{"compound": "Ag2BiGeTe4", "space_group": "I-42m, tetragonal", "method": "r²SCAN+rVV10", "DOS-weighted average of E − EF over occupied Te 5p states [eV]": -3.10}